Calculated properties

Formula, Symmetry, Functional, Shear modulus of elasticity [GPa], Elastic modulus (E) [GPa]
Nb3IrB4, P-6m2, DFT-r2SCAN, 153, 388
B3 beryllium telluride, -, r2SCAN+rVV10, 43, 104
AgPrTe2, "P-42_1m, tetragonal", r2SCAN+rVV10, 19, 49
La2Si3, "Imm2, orthorhombic", DFT-r2SCAN, 33, 87
BN2Nd, "R-3c, rhombohedral", DFT-r2SCAN, 70, 184
CrGe2NaO6 pyroxene, -, r2SCAN+U, 56, 141
Al6FrLi2Sb3Te6, "P-4m2, tetragonal", DFT-r2SCAN, 19, 48
Mg2Hf2C, P-3m1, DFT-r2SCAN, 55, 135
Br2CdI2InNa, "Pnma, orthorhombic", DFT-r2SCAN, 7, 19
orthorhombic silicon disulfide, "Ibam, orthorhombic", DFT-r2SCAN, 6, 16
Nb4Re, I4/m, DFT-r2SCAN, 64, 174
Cs2BaTe2, P-3m1, r2SCAN+rVV10, 8, 20